According to r2SCAN+rVV10, orthorhombic ScGaSb₂ in Cmcm, no. 63 has an energy of formation of -0.50 eV/atom.

At the DFT (r2SCAN) level, orthorhombic SrNi₄ZnP₃ in Cmcm, no. 63 shows a computed band gap of 0.00 eV.

According to r2SCAN+U, rhombohedral TiVO₃ in R3̄, no. 148 has a gain of a spin spiral over the lowest collinear order of 0.0 meV per magnetic atom, a twist of the spin spiral of 0 ° per nm, an angle from collinear of the spiral's nearest spins that turn of 0.00 ° and a share of a twist's cost that competing couplings take away of 0.00 %.

At the DFT (r2SCAN) level, monoclinic Cs₃SiTe₃ in C2/m, no. 12 shows a net moment of 0.00 μB/atom.